| Compound | Space group | System | Method | Result |
|---|---|---|---|---|
| Ta₂CrMn₃ | R-3m | tantalum-site tungsten, 1 in 8 | DFT-PBEsol | density of states within about 0.4 eV of the Fermi energy 1.288 states/eV per atom; near-EF spin polarization 5.71 %; net spin magnetization integrated over the cell 9.293 μ_B; maximum atom-resolved spin moment 0.791 μ_B |
| LaYIn6 | P4/mmm | K substituting for La, 1 in 4 | TM | density of states within about 0.4 eV of the Fermi energy 0.477 states/eV per atom |